HfZrVTe6 (Cm, monoclinic), AFM, alternating (110) planes by r²SCAN+D3(BJ) (remark: doubtful) => relative energy vs. FM start 23.27 meV per V atom